Simulation summary

According to PBEsol, rhombohedral SnGeSeTe (space group R3m) has a relative energy taking the R-3m atomic ordering with 25% unlike-species pairs as zero of -8.562 meV per atom.